{"compound": "lithium niobite", "space_group": "R3m, rhombohedral", "system": "(11-20) face, 7.2 Å thick layer", "method": "HISS+SOC", "VBM depth below vacuum [eV]": 3.57}
{"compound": "CdAt2", "space_group": "R-3m, rhombohedral", "system": "2D sheet, 4 monolayers", "method": "HSE06+D3", "VBM depth below vacuum [eV]": 6.34}
{"compound": "Hg2Zn3Te5", "space_group": "R3m", "system": "(11-20) surface, 4.4 Å film", "method": "r²SCAN", "VBM depth below vacuum [eV]": 5.48}
{"compound": "CsTeSe3", "space_group": "P21/c", "system": "(001) surface, 6.5 Å film", "method": "HISS", "VBM depth below vacuum [eV]": 4.37}